{"compound": "CaTiO3", "space_group": "Imma", "system": "Se at the O position (4-fold site), 1 in 24", "method": "HSE", "calculated widest gap near the Fermi level [eV]": 2.924, "calculated gap between filled and empty levels [eV]": 2.924, "experiment": "undoped CaTiO3 (Pnma): band gap = 3.62 eV"}
{"compound": "MgBi2Te4", "space_group": "R-3m", "method": "HSE06+D3(BJ)", "calculated widest gap near the Fermi level [eV]": 1.177, "calculated gap between filled and empty levels [eV]": 1.177}
{"compound": "TiSi5C6", "space_group": "R3", "method": "HSE", "calculated widest gap near the Fermi level [eV]": 2.742, "calculated gap between filled and empty levels [eV]": 2.742}
{"compound": "Sc2HfSiO7", "space_group": "Cm", "system": "neutral O vacancy (site 2 of 5), 44-atom cell", "method": "DD-RSH-CAM", "calculated widest gap near the Fermi level [eV]": 4.149, "calculated gap between filled and empty levels [eV]": 3.921}
{"compound": "Ga3AlN4", "space_group": "R3m", "system": "neutral Ga vacancy (site 3 of 3), 32-atom cell", "method": "HSE", "calculated widest gap near the Fermi level [eV]": 1.121, "calculated gap between filled and empty levels [eV]": 1.121, "net spin moment of the cell [μB]": 3, "largest spin moment on one atom [μB]": 0.679, "experiment": "Al0.25Ga0.75N (alloy, amorphous): optical gap = 4.1 eV (film, from transmission cutoff near 300 nm, UV-visible transmission)"}
{"compound": "ordered CdS0.375Se0.625", "space_group": "P3m1", "method": "GGA-PBEsol", "calculated widest gap near the Fermi level [eV]": 0.610, "calculated gap between filled and empty levels [eV]": 0.610}
{"compound": "alpha-AgGaO2", "space_group": "R-3m", "method": "HSE", "calculated widest gap near the Fermi level [eV]": 2.021, "calculated gap between filled and empty levels [eV]": 2.021, "experiment": "band gap = 2.4 eV (α)"}
{"compound": "ZrSn2S6", "space_group": "P-31m", "system": "I at the S position, 1 in 18", "method": "TASK", "calculated widest gap near the Fermi level [eV]": 1.352, "calculated gap between filled and empty levels [eV]": 0.000}
{"compound": "WO3", "space_group": "P-42_1m", "system": "neutral Li at an interstitial site, 32-atom cell", "method": "r²SCAN", "calculated widest gap near the Fermi level [eV]": 1.057, "calculated gap between filled and empty levels [eV]": 0.000, "experiment": "WO3 (P21/c): band gap = 2.6 eV (n-type)"}
{"compound": "Fr3OI", "space_group": "P6_3/mmc", "system": "H at the O position, 1 in 6", "method": "HSE", "calculated widest gap near the Fermi level [eV]": 2.237, "calculated gap between filled and empty levels [eV]": 0.000}
{"compound": "chalcopyrite AgAlS2", "system": "Ir at the Al position, 1 in 8", "method": "r²SCAN+D3(BJ)-ATM", "calculated widest gap near the Fermi level [eV]": 0.560, "calculated gap between filled and empty levels [eV]": 0.000, "experiment": "undoped AgAlS2 (chalcopyrite, I-42d): band gap = 3.13 eV"}
{"compound": "NaLiTe", "space_group": "P-62m", "system": "Bi at the Te position (next to 6 Li and 3 Na), 5.56% Bi", "method": "HSE", "remark": "doubtful: the k-mesh, or the interpolation on it, may be too coarse", "calculated widest gap near the Fermi level [eV]": 2.035}
{"compound": "LiAl5O8", "space_group": "P4_332", "system": "neutral native O interstitial, 56-atom cell", "method": "r²SCAN", "calculated widest gap near the Fermi level [eV]": 5.303, "calculated gap between filled and empty levels [eV]": 5.303}
{"compound": "PtSe", "space_group": "P4_2/m", "system": "neutral Ne at an interstitial site, 32-atom cell", "method": "HSE", "calculated widest gap near the Fermi level [eV]": 0.833, "calculated gap between filled and empty levels [eV]": 0.833}
{"compound": "SrCu2B2O6", "space_group": "I4/mcm", "system": "Sc substituting for Sr, 1 in 4", "method": "HSE", "remark": "not the ground state; doubtful: the moment doesn't fit the electron count, so bands are partly filled on this k-mesh", "calculated widest gap near the Fermi level [eV]": 2.254, "calculated gap between filled and empty levels [eV]": 0.000, "net spin moment of the cell [μB]": 4.07, "largest spin moment on one atom [μB]": 0.686}
{"compound": "PtSe2Br2", "system": "sheet", "method": "r²SCAN", "calculated widest gap near the Fermi level [eV]": 0.890, "calculated gap between filled and empty levels [eV]": 0.890}
{"compound": "K2RuF2Cl4", "space_group": "C2/m", "system": "Cs at the K position, 1 in 8", "method": "HSE", "remark": "doubtful", "calculated widest gap near the Fermi level [eV]": 2.228}
{"compound": "Ga5AlN5As", "space_group": "P3", "system": "neutral N vacancy (site 3 of 3), 36-atom cell", "method": "GGA-PBEsol", "calculated widest gap near the Fermi level [eV]": 1.341, "calculated gap between filled and empty levels [eV]": 0.000}
{"compound": "AcScO3", "space_group": "Imma", "method": "r²SCAN+D3(BJ)-ATM", "calculated widest gap near the Fermi level [eV]": 4.622, "calculated gap between filled and empty levels [eV]": 4.622}
{"compound": "In2Ga5AlP8", "space_group": "P3m1", "system": "neutral Ga vacancy (site 4 of 5), 48-atom cell", "method": "HSE", "remark": "doubtful: the moment doesn't fit the electron count, so bands are partly filled on this k-mesh", "calculated widest gap near the Fermi level [eV]": 0.774, "calculated gap between filled and empty levels [eV]": 0.000, "net spin moment of the cell [μB]": 2, "largest spin moment on one atom [μB]": 0.331}
{"compound": "Mg3Cd3STe5", "space_group": "P3m1", "system": "Hg substituting for Cd (next to 3 S and 1 Te), 1 in 12", "method": "DD-r²SCANH", "calculated widest gap near the Fermi level [eV]": 1.625, "calculated gap between filled and empty levels [eV]": 1.625}
{"compound": "CaLa2O4", "space_group": "Fd-3m", "method": "HSE", "calculated widest gap near the Fermi level [eV]": 5.286, "calculated gap between filled and empty levels [eV]": 5.286}
{"compound": "MgAg2SiSe4", "space_group": "I-42m", "method": "r²SCAN", "calculated widest gap near the Fermi level [eV]": 1.226, "calculated gap between filled and empty levels [eV]": 1.226}
{"compound": "Rb2NiCl5", "space_group": "I4mm", "system": "Br at the Cl position (site 2 of 2), 1 in 20", "method": "HSE", "calculated widest gap near the Fermi level [eV]": 1.664, "calculated gap between filled and empty levels [eV]": 1.664, "net spin moment of the cell [μB]": 4, "largest spin moment on one atom [μB]": 1.029}